Calculated properties

DFT-LDA run on Cd2SnO4 (C2/m) finished: calculated energy band gap = 0.5 eV
DFT (PBEsol) run on HfNbIn (I4mm), (110) surface, 17.5 Å film finished: vacuum work function = 4.5 eV
HSE06 hybrid DFT run on MnFe7 (I4/mmm), (100) surface, 5.9 Å film finished: calculated energy band gap = 0.0 eV
DD-r2SCANH run on Ca5MgSe6 (P-62m) finished: calculated energy band gap = 3.9 eV